Calculated properties

We ran rev-vdW-DF2//r2SCAN+rVV10 on the reaction MoCp2H2 → C10H11Mo* + H* (by C-H scission; MoCp2H2 = bis(cyclopentadienyl)dihydridomolybdenum) at a full inhibitor layer of acetylacetone (enol) (bound by Hacac → C5H7O2* + ½ H2; 3.3 per nm²), less one molecule per cell, on clean molybdenum (110) surface (1.54 nm² of surface per supercell) (remark: not checked against measurements; the top may be a constrained point on the way into the layer) and found that its TS energy relative to separated reactants is 1.38 eV, its activation barrier from the adsorbed state is 2.07 eV and its ETS(inhibited) − ETS(uninhibited), each at its best site is 4.14 eV.

When the reaction O-H* + Ru(PhEt)(Et-chd) → O-Ru(Et-chd)(PhEt·H)* (Ru(PhEt)(Et-chd) = (1-ethyl-1,4-cyclohexadiene)(ethylbenzene)ruthenium) on amorphous TiO2 with 4.1 OH per nm² (1.46 nm² cell) is calculated with optB88-vdW//r2SCAN+rVV10 (remark: r2SCAN+rVV10 missed its lab check on barriers; a higher saddle may lie on the way; a lower path may exist; one patch of a glass that a learned potential made; the saddle covers only part of the step), the TS energy relative to separated reactants is -0.48 eV.

When the reaction O-H* + MoOF4 → O-MoF4(OH)* on wurtzite CoO(0001) with 5.7 bridging OH per nm² (a model of cobalt's native oxide) (1.40 nm² cell) is calculated with HSE06-D3(BJ)//r2SCAN+rVV10 (remark: r2SCAN+rVV10 missed its lab check on barriers; a higher saddle may lie on the way; other bonds change too), the TS energy relative to separated reactants is -1.15 eV.

We ran rev-vdW-DF2//r2SCAN+rVV10 on the reaction [C5H9O2]* + HfCp(NMe2)3 → NMe2* + [C5H9O2]Hf(C5H5)(NMe2)2 (HfCp(NMe2)3 = (cyclopentadienyl)tris(dimethylamido)hafnium) at a full inhibitor layer of pivalic acid (bound by tBuCOOH + OH* → C5H9O2* + H2O; 2.8 per nm²) on amorphous SiO2 with 4.1 OH per nm² (1.45 nm² cell) (remark: not checked against measurements; a spectator ligand has slipped on or left its metal; one patch of a glass that a learned potential made; the slab has a lower form) and found that its TS energy relative to separated reactants is 1.57 eV and its activation barrier from the adsorbed state is 2.40 eV.

We ran optB88-vdW//r2SCAN+rVV10 on the reaction O-H* + Ru(C6H6)(chd) → O-Ru(C6H6)(chd·H)* (Ru(C6H6)(chd) = (benzene)(1,3-cyclohexadiene)ruthenium) on amorphous Al2O3 with 7.2×10¹⁴ OH/cm² (1.11 nm² of surface per supercell) (remark: r2SCAN+rVV10 missed its lab check on barriers; a lower path may exist; one patch of a glass that a learned potential made; other bonds change too; the slab has a lower form) and found that its TS energy relative to separated reactants is -0.28 eV.

When the reaction HfI4 → HfI3* + I* at a full inhibitor layer of butanethiol (bound by BuSH → C4H9S* + ½ H2; 5.7 per nm²), less one molecule per cell, on bare Ru(0001) (1.57 nm² cell) is calculated with r2SCAN+rVV10 (remark: not checked against measurements; the top may be a constrained point on the way into the layer), the TS energy relative to separated reactants is 1.93 eV and the ETS(inhibited) − ETS(uninhibited), each at its best site is 7.50 eV.

When the reaction MoCl5 → MoCl4* + Cl* at a full inhibitor layer of 1,2,4-triazole (bound by triazole → C2H3N3*; 2.7 per nm²) on clean tungsten (110) surface (1.48 nm² of surface per supercell) is calculated with rev-vdW-DF2//r2SCAN+rVV10 (remark: not checked against measurements; an unconfirmed saddle; the inhibitors move aside, over an unknown barrier), the TS energy relative to separated reactants is -3.03 eV and the ETS(inhibited) − ETS(uninhibited), each at its best site is 3.11 eV.

When the reaction MoCl5 → MoCl4* + Cl* at a full inhibitor layer of butylphosphonic acid (bound by BuPO3H2 → PC4H10O3* + ½ H2; 5.4 per nm²), less one molecule per cell, on clean copper (111) surface (1.48 nm² of surface per supercell) is calculated with r2SCAN+rVV10 (remark: not checked against measurements; from a constrained structure, not a true saddle; the inhibitors move aside, over an unknown barrier; the reference layer relaxed to a lower form; the top may be a constrained point on the way into the layer), the TS energy relative to separated reactants is -0.15 eV and the ETS(inhibited) − ETS(uninhibited), each at its best site is 3.42 eV.

When the reaction [C4H10N]H* + Hf(NMe2)4 → [C4H10N]Hf(NMe2)3* + HNMe2 (Hf(NMe2)4 = tetrakis(dimethylamido)hafnium) at a full inhibitor layer of butylamine (bound by BuNH2 → C4H11N*; 1.7 per nm²) on amorphous Si3N4 with 4.3×10¹⁴ cm⁻² NH2 and 4.3×10¹⁴ cm⁻² NH (1.16 nm² of surface per supercell) is calculated with HSE06-D3(BJ)//r2SCAN+rVV10 (remark: not checked against measurements; an unconfirmed saddle; its edge-sharing tetrahedra may be unusually reactive; one patch of a glass that a learned potential made; other bonds change too; the slab has a lower form), the TS energy relative to separated reactants is -0.35 eV and the activation barrier from the adsorbed state is 0.86 eV.

We ran r2SCAN on r2SCAN+rVV10 geometries on the reaction Hf-N + NH3 → Hf-NH2 + H-N of one molecule with one Hf-N bond in Hf2Si2O5N2 glass (lowest identified by screening such bonds) (remark: barely checked against measurements; a learned potential made the glass; probably about 0.2 eV too low, to judge by coupled cluster on molecules; the search is unsure in glasses with a metal; the attacked bond doesn't fully break; a higher saddle may lie on the way) and found that its E(TS) − E(free molecule) − E(empty glass) is 0.02 eV.

When the reaction Zr-O + NH3 → Zr-NH2 + H-O of one molecule with one Zr-O bond in ZrO2 glass (one scissile bond of 2.02 Å selected for a low-lying transition state, with 6 O around the target Zr and 3 Zr around the leaving O, whose other bonds are at 130° and 132° to it) is calculated with rev-vdW-DF2 on r2SCAN+rVV10 geometries (remark: barely checked against measurements; a learned potential made the glass; other bonds change too; probably about 0.2 eV too low, to judge by coupled cluster on molecules; the search is unsure in glasses with a metal; the attacked bond doesn't fully break), the E(TS) − E(free molecule) − E(empty glass) is 0.64 eV.

We ran optB88-vdW//r2SCAN+rVV10 on the reaction [C2H3O2]* + Ru(EtCp)(dmpd) → dmpd* + [C2H3O2]Ru(EtCp)* (Ru(EtCp)(dmpd) = (2,4-dimethylpentadienyl)(ethylcyclopentadienyl)ruthenium) at a full inhibitor layer of acetic acid (bound by AcOH → C2H3O2* + ½ H2; 5.6 per nm²), less one molecule per cell, on clean TiN(100) (1.78 nm² of surface per supercell) (remark: not checked against measurements; from a constrained structure, not a true saddle) and found that its TS energy relative to separated reactants is 3.07 eV and its activation barrier from the adsorbed state is 4.52 eV.

We ran rev-vdW-DF2//r2SCAN+rVV10 on the reaction [C5H7O2]* + Hf(NMe2)4 → NMe2* + [C5H7O2]Hf(NMe2)3* (Hf(NMe2)4 = tetrakis(dimethylamido)hafnium) at a full inhibitor layer of acetylacetone (enol) (bound by Hacac + OH* → C5H7O2* + H2O; 3.1 per nm²) on amorphous Ta2O5 with 4.7×10¹⁴ OH/cm² (1.27 nm² of surface per supercell) (remark: not checked against measurements; an unconfirmed saddle; one patch of a glass that a learned potential made; the slab has a lower form) and found that its TS energy relative to separated reactants is 1.10 eV and its activation barrier from the adsorbed state is 1.85 eV.

When the reaction O-[C4H12NSi]* + Hf(NEtMe)4 → O-Hf(NEtMe)3* + [C4H12NSi]NEtMe (Hf(NEtMe)4 = tetrakis(ethylmethylamido)hafnium) at a full inhibitor layer of bis(dimethylamino)dimethylsilane (bound by SiMe2(NMe2)2 + H* → SiC4H12N* + C2H7N; 1.7 per nm²), less one molecule per cell, on amorphous HfO2 with 6.7×10¹⁴ OH/cm² (1.19 nm² of surface per supercell) is calculated with HSE06-D3(BJ)//r2SCAN+rVV10 (remark: not checked against measurements; from a constrained structure, not a true saddle; one patch of a glass that a learned potential made), the TS energy relative to separated reactants is -0.29 eV.